Computed values

PBEsol on HSE06 geometries run on m-hafnium oxide, niobium at the hafnium position neighboring calcium at the hafnium position, charge 0, spin 1/2, about C1 symmetry, nucleus: O with 3 Hf at 2.04 to 2.16 Å, 2.61 Å from the atom with the most spin (remark: this charge is never the stable one) finished: ¹⁷O isotropic hyperfine coupling constant = -9.49 MHz, A_dip(¹⁷O) (A∥ = A_iso + 2A_dip) = -20.8 MHz, ¹⁷O quadrupole coupling constant = -2.04 MHz, site spin magnetisation (Voronoi-cell integration) = 0.134 electrons